| formula | system | theory | result |
|---|---|---|---|
| gas-phase abstraction Ru(MeCp)2 + NH2 → Ru(cyclo[C(CH2)CHCHCHCH])(MeCp) + NH3 | - | ωB97X-D3(BJ) | Hirshfeld atomic charge of ruthenium in product 1 0.30 e; N-H distance (new bond, second product) 1.01 angstrom; N-H Mayer BO (bond formed, product 2) 1.00; net charge on N in the second product from Hirshfeld population analysis -0.33 e |
| the gas-phase abstraction Ru(cymene)(tmm) + F → Ru(cyclo[C(CH(CH3)2)CHCHC(CH2)CHCH])(tmm) + HF | cymene: p-cymene, tmm: trimethylenemethane | ωB97X-D3(BJ) | Hirshfeld atomic charge of ruthenium in product 1 0.35 e; F-H distance (new bond, second product) 0.93 angstrom; F-H Mayer BO (bond formed, product 2) 0.97; net charge on F in the second product from Hirshfeld population analysis -0.22 e |
| gas-phase abstraction (η6-ethylbenzene)(η4-1,3-butadiene)ruthenium + F → Ru(cyclo[C(CHCH3)CHCHCHCHCH])(CH2CHCHCH2) + HF | PhEt: ethylbenzene | ωB97X-D3(BJ) | Hirshfeld atomic charge of ruthenium in product 1 0.33 e; F-H distance (new bond, second product) 0.93 angstrom; F-H Mayer BO (bond formed, product 2) 0.97; net charge on F in the second product from Hirshfeld population analysis -0.22 e |
| the gas-phase abstraction Ru(CH2CHCHCH2)(PhEt) + O → Ru(cyclo[C(CH2CH2)CHCHCHCHCH])(CH2CHCHCH2) + OH | PhEt: ethylbenzene | ωB97X-D3(BJ) | Hirshfeld atomic charge of ruthenium in product 1 0.32 e; O-H distance (new bond, second product) 0.98 angstrom; O-H Mayer BO (bond formed, product 2) 0.99; net charge on O in the second product from Hirshfeld population analysis -0.17 e |
| gas-phase abstraction Ru(EtCp)(dmpd) + F → Ru(CH3C(CH2)CHC(CH2)CH2)(EtCp) + HF | dmpd: 2,4-dimethylpentadienyl | ωB97X-D3(BJ) | Hirshfeld atomic charge of ruthenium in product 1 0.41 e; F-H distance (new bond, second product) 0.93 angstrom; F-H Mayer BO (bond formed, product 2) 0.97; net charge on F in the second product from Hirshfeld population analysis -0.22 e |